DFT results

compound  space group  method  calculated least direct gap [eV]  calculated band gap with spin-orbit coupling [eV]  density [g/cm³]  energy above competing phases [meV/atom]
Li₂MgSiTe₄  #82  HSE06+D3  2.71  2.23  4.20  53